DFT results

gas-phase ion-pair formation e⁻ + SiCl3(dmp) → SiCl3⁻ + dmp⁺ (rearranged) + e⁻, dmp: 3-dimethylaminopropyl by ωB97M-V//ωB97X-D3(BJ) (remark: not checked against measurements) → thermochemical threshold energy at 0 K 5.95 eV
wurtzite GaN with 16.7% La on the cation sublattice, (0001) film, -1% biaxial strain, one Ga₄₀La₈N₄₈ SQS, single-domain by PBEsol (remark: the same calculation in r2SCAN+rVV10 missed its lab check) → piezoelectric constant d33,f of a clamped film (along its normal) 2.94 pm/V